Calculated properties

At the HSE06 hybrid DFT level, interstitial H (charge 0; as H on metal; nearest metals Zn at 1.8 Å, Zn at 2.1 Å, In at 2.6 Å, Zn at 2.8 Å and In at 3.1 Å) in amorphous InGaZnO4 (cooled at 3 K/ps) (remark: not checked against measurements; a learned potential made the glass; the structure isn't a minimum in HSE06) shows an energy gained per defect on disproportionation into the two neighbouring charge states, positive if this form is never stable, hydride only at -1 of 1.95 eV.
At the HSE06 hybrid DFT level, an O vacancy holding two H (charge +1; as H2; the missing O was bonded to 2 Ga and 2 Zn; nearest metals Ga at 2.2 Å, Ga at 2.3 Å, Zn at 2.3 Å, Zn at 2.4 Å and Zn at 3.4 Å) in amorphous Ga-Zn oxide (Ga:Zn = 2:1) (remark: not checked against measurements; a learned potential made the glass) shows an energy measured from the midpoint of the two neighbouring charge states' energies (never thermodynamically stable if positive) of 1.69 eV.
At the HSE06 hybrid DFT level, interstitial H (charge 0; as H on metal; nearest metals Zn at 1.7 Å, Zn at 2.0 Å, Zn at 3.0 Å, Zn at 3.2 Å and In at 3.3 Å) in a-InGaZnO (In:Ga:Zn = 1:1:4) (remark: not checked against measurements; a learned potential made the glass; the structure isn't a minimum in HSE06) shows an energy gained per defect on disproportionation into the two neighbouring charge states, positive if this form is never stable, hydride only at -1 of 2.10 eV.
At the HSE06 hybrid DFT level, interstitial H (charge 0; as H on metal; nearest metals Zn at 1.8 Å, Ga at 2.2 Å, In at 2.5 Å, Ga at 3.2 Å and Ga at 3.4 Å) in amorphous In-Ga-Zn oxide (In:Ga:Zn = 2:3:1) (remark: not checked against measurements; a learned potential made the glass; the structure isn't a minimum in HSE06) shows an energy gained per defect on disproportionation into the two neighbouring charge states, positive if this form is never stable, hydride only at -1 of 2.20 eV.
At the HSE06 hybrid DFT level, an O vacancy holding one H (charge 0; as H on metal; the missing O was bonded to 4 Zn; nearest metals Zn at 1.9 Å, Zn at 1.9 Å, Zn at 2.2 Å, Zn at 2.7 Å and Zn at 2.9 Å) in amorphous Ga-Zn-O with Ga:Zn = 1:5 (remark: not checked against measurements; a learned potential made the glass; it may ionize in a larger cell) shows an energy measured from the midpoint of the two neighbouring charge states' energies (never thermodynamically stable if positive) of 0.58 eV.
According to HSE06 hybrid DFT, an O vacancy with one H 2.1 Å away (charge 0; as H on metal; the missing O was bonded to 1 Ga and 3 Zn; the metals nearest to the vacant site are Ga at 1.7 Å, Zn at 2.1 Å, Zn at 2.4 Å, Zn at 2.4 Å and Zn at 3.3 Å) in amorphous Ga-Zn-O with Ga:Zn = 1:2 (remark: not checked against measurements; a learned potential made the glass; it may ionize in a larger cell) has an energy measured from the midpoint of the two neighbouring charge states' energies (never thermodynamically stable if positive) of 0.28 eV.
According to HSE06 hybrid DFT, an O vacancy with one H 3.1 Å away (charge 0; as H on metal; the missing O was bonded to 1 In, 1 Ga and 2 Zn; the metals nearest to the vacant site are Zn at 1.9 Å, In at 2.2 Å, In at 2.4 Å, Ga at 2.7 Å and Ga at 3.4 Å) in a-InGaZnO (In:Ga:Zn = 4:2:3) (remark: not checked against measurements; a learned potential made the glass; it may ionize in a larger cell) has an energy measured from the midpoint of the two neighbouring charge states' energies (never thermodynamically stable if positive) of 1.19 eV.